Simulation summary

amorphous InGaZnO4, In atom (bonded to 6 O; 3.27 Å from the defect) at an O vacancy holding two H (charge 0; as two H on metals; the missing O was bonded to 3 In and 1 Zn; nearest metals In at 1.8 Å, Zn at 2.0 Å, In at 2.2 Å, In at 2.6 Å and Ga at 3.5 Å) by DFT-r2SCAN (remark: not checked against measurements; a learned potential made the glass; includes a lasting rearrangement of the glass; with the core hole its sign may differ) -> ΔE_B(In 1s, initial state) with respect to the pristine-film In average -0.25 eV, initial-state In 1s core-level shift (CLS) from the same atom's binding energy in the pristine structure -0.26 eV